Simulation summary

amorphous Ga-Zn oxide (Ga:Zn = 1:2), O atom (bonded to 2 Ga and 1 Zn; 3.63 Å from the defect) at an O vacancy with one H 2.4 Å away (charge -1; as H on metal; the missing O was bonded to 1 Ga and 3 Zn; the metals nearest to the vacant site are Zn at 1.6 Å, Ga at 1.8 Å, Zn at 2.0 Å, Zn at 2.5 Å and Zn at 3.5 Å) by LAK on r²SCAN geometries (remark: such values missed their lab check; a learned potential made the glass; metals trap two of the electrons, and in HSE06 such forms are almost never as stable as charge +1) -> quadrupole coupling C_Q of ¹⁷O 5.36 MHz
a-In-Ga-O (cation ratio In:Ga = 1:2), O atom (bonded to 1 In and 2 Ga at 1.82 to 2.03 Å), undefected host, quenched structure no. 8 by r²SCAN with semicore states (remark: such values missed their lab check; a learned potential made the glass) -> quadrupole coupling C_Q of ¹⁷O 5.42 MHz
amorphous mixed oxide of indium, gallium and zinc in the atomic proportions 10:1:1, O atom (bonded to 3 In; 2.70 Å from the defect) (the higher in coupling of 2 such) at an O vacancy with one H 2.1 Å away (charge -1; as H on metal; the missing O was bonded to 3 In and 1 Zn; the metals nearest to the vacant site are In at 1.6 Å, In at 1.8 Å, Zn at 2.4 Å, In at 2.8 Å and In at 3.5 Å) by HSE06 on r²SCAN geometries (remark: such values missed their lab check; a learned potential made the glass; it may ionize in a larger cell; metals trap two of the electrons, and in HSE06 such forms are almost never as stable as charge +1) -> quadrupole coupling C_Q of ¹⁷O 6.13 MHz
amorphous In-Zn oxide (In:Zn = 1:1), O atom (bonded to 1 In and 3 Zn; 3.52 Å from the defect) at interstitial H (charge -1; as a hydroxyl; nearest metals Zn at 2.5 Å, Zn at 2.7 Å, In at 2.8 Å, In at 2.8 Å and In at 3.0 Å) by r²SCAN (remark: such values missed their lab check; a learned potential made the glass; it may ionize in a larger cell; metals trap two of the electrons, and in HSE06 such forms are almost never as stable as charge +1) -> quadrupole coupling C_Q of ¹⁷O -3.32 MHz, field-gradient asymmetry η 0.84
a-Ga-Zn-O (cation ratio Ga:Zn = 1:1), O atom (bonded to 1 Ga and 2 Zn; 3.08 Å from the defect) at interstitial H (charge -1; as H on metal; nearest metals Zn at 1.7 Å, Zn at 1.7 Å, Zn at 3.2 Å, Ga at 3.3 Å and Ga at 3.3 Å) by HSE06 on r²SCAN geometries (remark: such values missed their lab check; a learned potential made the glass; usually not the lowest form at this charge) -> quadrupole coupling C_Q of ¹⁷O 5.37 MHz
a-In-Ga-O (cation ratio In:Ga = 1:5), O atom (bonded to 2 In and 1 Ga; 3.82 Å from the defect) at interstitial H (charge -1; as a hydroxyl; nearest metals Ga at 2.5 Å, In at 2.7 Å, Ga at 2.7 Å, Ga at 2.9 Å and Ga at 2.9 Å) by r²SCAN (remark: such values missed their lab check; a learned potential made the glass; metals trap two of the electrons, and in HSE06 such forms are almost never as stable as charge +1) -> quadrupole coupling C_Q of ¹⁷O 5.04 MHz, field-gradient asymmetry η 0.40
amorphous In-Ga-Zn oxide (In:Ga:Zn = 1:2:1), O atom (bonded to 1 In and 2 Ga; 3.66 Å from the defect) at an O vacancy holding one H (charge -1; as H on metal; the missing O was bonded to 1 In, 1 Ga and 1 Zn; nearest metals Zn at 1.7 Å, Ga at 1.9 Å, In at 2.6 Å, Ga at 3.0 Å and Ga at 3.4 Å) by LAK on r²SCAN geometries (remark: such values missed their lab check; a learned potential made the glass; it may ionize in a larger cell; metals trap two of the electrons, and in HSE06 such forms are almost never as stable as charge +1) -> quadrupole coupling C_Q of ¹⁷O -3.32 MHz
a-In-Zn-O (cation ratio In:Zn = 1:2), O atom (bonded to 2 In and 3 Zn; 2.53 Å from the defect) at interstitial H (charge -1; as H on metal; nearest metals Zn at 1.6 Å, In at 1.9 Å, Zn at 2.1 Å, Zn at 2.6 Å and Zn at 3.2 Å) by HSE06 on r²SCAN geometries (remark: such values missed their lab check; a learned potential made the glass; usually not the lowest form at this charge) -> quadrupole coupling C_Q of ¹⁷O 1.28 MHz
a-In-Ga-O (cation ratio In:Ga = 1:1), O atom (bonded to 1 In and 3 Ga; 2.51 Å from the defect) at an O vacancy holding two H (charge 0; as two H on metals; the missing O was bonded to 2 In and 2 Ga; nearest metals Ga at 2.2 Å, Ga at 2.2 Å, In at 2.3 Å, In at 2.8 Å and In at 3.4 Å) by LAK on r²SCAN geometries (remark: such values missed their lab check; a learned potential made the glass) -> quadrupole coupling C_Q of ¹⁷O 2.21 MHz
amorphous mixed oxide of indium, gallium and zinc in the atomic proportions 2:1:3, O atom (bonded to 1 Ga and 3 Zn at 1.87 to 2.10 Å), undefected host, quenched structure no. 3 by LAK on r²SCAN geometries (remark: such values missed their lab check; a learned potential made the glass) -> quadrupole coupling C_Q of ¹⁷O -2.55 MHz
amorphous mixed oxide of indium, gallium and zinc in the atomic proportions 2:1:1, O atom (bonded to 1 In and 2 Ga; 2.60 Å from the defect) at interstitial H (charge -1; as H on metal; nearest metals Ga at 1.6 Å, In at 2.6 Å, Ga at 2.7 Å, Zn at 2.7 Å and Ga at 2.8 Å) by LAK on r²SCAN geometries (remark: such values missed their lab check; a learned potential made the glass; usually not the lowest form at this charge; the sign means little, as η is near 1) -> quadrupole coupling C_Q of ¹⁷O -3.38 MHz
amorphous mixed oxide of indium, gallium and zinc in the atomic proportions 2:1:2, O atom (bonded to 2 In and 1 Zn at 1.97 to 2.09 Å), undefected host, quenched structure no. 6 by LAK on r²SCAN geometries (remark: such values missed their lab check; a learned potential made the glass) -> quadrupole coupling C_Q of ¹⁷O 4.03 MHz
amorphous In-Ga oxide (In:Ga = 3:1), O atom (bonded to 3 In and 1 Ga; 2.88 Å from the defect) at interstitial H (charge -1; as a hydroxyl; nearest metals In at 2.4 Å, Ga at 2.6 Å, In at 2.6 Å, In at 2.7 Å and In at 2.8 Å) by HSE06 on r²SCAN geometries (remark: such values missed their lab check; a learned potential made the glass; it may ionize in a larger cell; metals trap two of the electrons, and in HSE06 such forms are almost never as stable as charge +1) -> quadrupole coupling C_Q of ¹⁷O -2.76 MHz
amorphous mixed oxide of indium, gallium and zinc in the atomic proportions 3:1:1, O atom (bonded to 2 In and 2 Zn; 3.28 Å from the defect) at interstitial H (charge -1; as a hydroxyl; nearest metals Ga at 2.5 Å, In at 2.6 Å, In at 2.7 Å, Zn at 2.8 Å and In at 2.8 Å) by HSE06 on r²SCAN geometries (remark: such values missed their lab check; a learned potential made the glass; it may ionize in a larger cell; metals trap two of the electrons, and in HSE06 such forms are almost never as stable as charge +1) -> quadrupole coupling C_Q of ¹⁷O 2.68 MHz
a-Ga-Zn-O (cation ratio Ga:Zn = 5:1), O atom (bonded to 2 Ga and 2 Zn; to 1 Ga and 2 Zn without the defect; 3.89 Å from the defect) at an O vacancy holding two H (charge +2; as one H on metal and a hydroxyl; the missing O was bonded to 3 Ga; nearest metals Ga at 1.6 Å, Ga at 2.6 Å, Ga at 3.0 Å, Ga at 3.3 Å and Ga at 3.3 Å) by r²SCAN (remark: such values missed their lab check; a learned potential made the glass) -> quadrupole coupling C_Q of ¹⁷O 4.83 MHz, field-gradient asymmetry η 0.24
amorphous In-Ga-Zn oxide (In:Ga:Zn = 1:3:6), O atom (bonded to 2 Ga and 1 Zn; 3.63 Å from the defect) at an O vacancy holding one H (charge -1; as H on metal; the missing O was bonded to 4 Zn; nearest metals Zn at 1.6 Å, Zn at 1.8 Å, Zn at 1.8 Å, Zn at 2.3 Å and Zn at 3.1 Å) by HSE06 on r²SCAN geometries (remark: such values missed their lab check; a learned potential made the glass; metals trap two of the electrons, and in HSE06 such forms are almost never as stable as charge +1; the sign means little, as η is near 1) -> quadrupole coupling C_Q of ¹⁷O -4.93 MHz